Computed values

γ-tellurium dioxide in No. 19 by r2SCAN => bulk modulus 28 GPa; vs experiment: TeO2 (paratellurite, P41212): bulk modulus = 45 GPa (298 K, adiabatic)
Sr5Cd3 in I4/mcm by r2SCAN => unscreened plasma frequency 1.65 eV, Fermi velocity vF (rms) 2.35 ×10⁵ m/s, resistivity–mean free path product (ρλ) 46.0 ×10⁻¹⁶ Ω m², plasma frequency along the direction where it is lowest 1.37 eV, maximum Drude plasma frequency 1.77 eV, ρλ product along the best axis 40.8 ×10⁻¹⁶ Ω m²
strontium zinc manganese fluoride SrZnMnF6 in No. 149 by r2SCAN+U => shear modulus 24.4 GPa, Young's modulus of elasticity 65.7 GPa, negative ratio of transverse to axial strain 0.35, crystallographic density Dx 4.04 g/cc, bulk modulus 68.9 GPa, elastic anisotropy (universal index) 1.3
BiZn2O2(PO4) in Pnma by HSE06 => theoretical bandgap 4.55 eV